Compound & Symmetry & System & Theory & Remark & Result \\
\hline
wurtzite AlN & #186 & substitutional O on the N site (O_N), charge 0, spin 1/2, about Cs symmetry, nucleus: N with 4 Al at 1.87 to 1.89 Å, 1.89 Å from the atom with the most spin, mean of 4 alike & r2SCAN on HSE06 geometries & this charge is never the stable one; in a test radical the isotropic part was over 25% off the all-electron value & isotropic ¹⁴N hfcc 33.4 MHz; nitrogen-14 anisotropic hyperfine parameter (A∥ − a)/2 1.84 MHz \\
beta-N4Si3 & - & substitutional Sb on the N site (Sb_N), charge -3, spin 1/2, on the N site with 3 Si at a mean 1.74 Å, about C1 symmetry, nucleus: N with 3 Si at 1.71 to 1.78 Å, 4.25 Å from the atom with the most spin & DD-PBE0 on HSE06 geometries & this charge is never the stable one & isotropic ¹⁴N hfcc 14.5 MHz; nitrogen-14 anisotropic hyperfine parameter (A∥ − a)/2 1.86 MHz; ¹⁴N nuclear quadrupole coupling constant -2.22 MHz; site spin magnetisation (Voronoi-cell integration) 0.042 electrons \\
sinoite (N2OSi2) & - & O-site vacancy (V_O), charge -1, spin 1/2, about C1 symmetry, nucleus: N with 3 Si at 1.72 to 1.79 Å, 1.79 Å from the atom with the most spin & PBEsol on HSE06 geometries & - & isotropic ¹⁴N hfcc 18.4 MHz; nitrogen-14 anisotropic hyperfine parameter (A∥ − a)/2 0.64 MHz; ¹⁴N nuclear quadrupole coupling constant -2.11 MHz; site spin magnetisation (Voronoi-cell integration) 0.028 electrons \\
wurtzite GaN & - & O interstitial (O_i), charge -1, spin 1/2, about Cs symmetry, nucleus: N with 4 Ga at 1.91 to 2.00 Å, 2.55 Å from the atom with the most spin & DD-PBE0 on HSE06 geometries & this charge is never the stable one & isotropic ¹⁴N hfcc 26.2 MHz; nitrogen-14 anisotropic hyperfine parameter (A∥ − a)/2 4.79 MHz; ¹⁴N nuclear quadrupole coupling constant -0.54 MHz; site spin magnetisation (Voronoi-cell integration) 0.092 electrons \\